1. AgZnAsS3 [Cc]: DFT-r2SCAN constant-volume specific heat capacity at 298 K 0.400 J/(g K)
2. rutile MgF2 [P42/mnm], electrons: HSE06 + spin-orbit coupling Seebeck coefficient at 300 K and a carrier concentration of 1e+18 cm⁻³ -412 μV/K, Seebeck coefficient at 300 K and a carrier concentration of 1e+19 cm⁻³ -221 μV/K, Seebeck coefficient at 300 K and a carrier concentration of 1e+20 cm⁻³ -72 μV/K
3. Tl3V5O14 [P31m]: DFT-r2SCAN (remark: signs depend on the cell's orientation) piezoelectric coefficient e11 -0.22 C m⁻², piezoelectric coefficient e15 0.67 C m⁻², piezoelectric coefficient e31 0.35 C m⁻², piezoelectric coefficient e33 0.37 C m⁻²
4. Ag2HgGeTe2S2 [C2], electron transport: HSE06 + spin-orbit coupling Seebeck coefficient at 600 K and a carrier concentration of 1e+18 cm⁻³ -324 μV/K, Seebeck coefficient at 600 K and a carrier concentration of 1e+19 cm⁻³ -150 μV/K, Seebeck coefficient at 600 K and a carrier concentration of 1e+20 cm⁻³ -83 μV/K